Calculated properties

We ran r²SCAN+rVV10 on a two-dimensional structure of ZrSSe (two layers, turned 180°, S over Zr) and found that its calculated band gap is 1.0 eV.
We ran r2SCAN on hcp Sc (P63/mmc) and found that its calculated band gap is 0.0 eV. As measured, it has a band gap of 0 eV (a metal, no gap).